{"formula": "Si(100)(2×1)-F, one F atop each dimer atom", "case": "etch step (*Si)2(*SiF)Si• + SF6(g) → (*Si)2(*SiF)SiF + SF5(g) (the dangling bond taking F from SF6), cell area 1.18 nm²", "xc": "rev-vdW-DF2//r2SCAN+rVV10", "remark": "not checked against measurements", "ΔE_ads before reaction (negative if bound) [eV]": -0.22, "ΔE (separated reactants → separated products) [eV]": -1.52}
{"formula": "clean Si(001)-2×1, with its top three layers of Ge", "case": "reaction AsH3(g) → AsH2* + H* (dissociative adsorption) at the two atoms of one dimer (bare Ge and bare Ge), 2.36 nm² cell", "xc": "HSE06-D3(BJ)//r2SCAN+rVV10", "remark": "not checked against measurements", "adsorption energy of the reactant before it reacts (negative values mean binding) [eV]": -1.01, "product energy referenced to the separated reactants [eV]": -1.83}
{"formula": "α-cristobalite SiO2(101) with a surface NH2 density of 4.9 nm⁻²", "case": "reaction N-H* + InMe3 → N-InMe2* + CH4 (first ligand exchange), simulation cell of area 1.63 nm²", "xc": "rev-vdW-DF2//r2SCAN+rVV10", "remark": "not checked against measurements; the surface is metastable, as it has a lower form", "ΔE_ads of the pre-reaction complex (negative when bound) [eV]": -1.00, "reaction energy with reactants and products at infinite separation [eV]": -1.09, "net energy change from isolated reactants to isolated products at the most favorable site examined [eV]": -1.26, "reaction energy from isolated reactants to adsorbed products (before desorption) [eV]": -1.29, "energy of desorption of the volatile reaction product [eV]": 0.21}
{"formula": "2×1-reconstructed Ge(100) with each dimer atom terminated by one H", "case": "reaction Ge-H* + BCl3 → Ge-BCl2* + HCl (ligand exchange on a hydrogen-ended surface), surface supercell of 1.28 nm²", "xc": "ωB97M-V//r2SCAN+rVV10", "remark": "not checked against measurements", "adsorption energy of the reactant before it reacts (negative values mean binding) [eV]": -0.24, "energy of the separated products relative to the separated reactants [eV]": 0.48, "reaction energy from separated reactants to adsorbed products, before desorption [eV]": 0.26, "desorption energy of the volatile product [eV]": 0.21}